Computed values

[r2SCAN] tetragonal YCoSi (P4/nmm, No. 129): average DOS within approximately ±0.2 eV of the Fermi level = 0.513 states/eV per atom, spin polarization around the Fermi energy = 14.68 %, largest atomic spin magnetic moment = 0.125 Bohr magnetons
[HSE06] rhombohedral Cd5ZnSSe5 (R3, No. 146), +0.5% biaxial strain in the (0001) plane: calculated minimum vertical band gap = 1.756 eV, ΔE vs. the undeformed cell = 0.395 meV atom⁻¹, average in-plane stress (tensile positive) = 0.461 GPa
[PBEsol] tetragonal Ba2InO3Br (P4/nmm, No. 129), +1% biaxial strain in the (001) plane: lowest ω_opt(Γ) (< 0 if imaginary) = 36.73 cm^-1, average high-frequency dielectric constant = 4.471, zero-frequency electronic refractive index (directional average) = 2.115
[r2SCAN] BeMgCd2Te4 (Cm): density = 5.071 g/cc, mean nearest-neighbor separation = 2.641 Å, length of lattice vector a = 14.79 Å, unit-cell edge length b = 4.431 Å, c-axis lattice parameter = 7.784 Å, ∠(a, c) of the conventional cell = 99.41 deg
[PET-OMAD-S (machine-learned potential)] tetragonal Ag2HgSiSe4 (I-42m, No. 121): E_form = -0.23 eV atom⁻¹
[HSE03+SOC] hexagonal Zr4C2SSe (P-6m2, No. 187): average DOS within approximately ±0.2 eV of the Fermi level = 0.184 states/eV per atom
[HSE06] orthorhombic Zr4RuCu (Cmmm, No. 65), +1% biaxial strain in the (100) plane: calculated Eg = 0.00 eV
[r2SCAN] InAlSb2 (R3m): V/N = 32.2 Å3/atom
[HSE06] tetragonal Sc8Zr2ZnIn (I4/mmm, No. 139): calculated Eg = 0.00 eV
[r2SCAN] monoclinic barium azide (P2_1/m, No. 11): V/N = 16.2 Å3/atom
[r2SCAN] rhombohedral tellurium trioxide (R-3c, No. 167), +3% uniaxial strain along [0001]: average Poisson strain = -1.258 %
[r2SCAN] trigonal tellurium (P3_121, No. 152), +3% shear strain between [0001] and [1-100]: lowest ω_opt(Γ) (< 0 if imaginary) = 80.47 cm^-1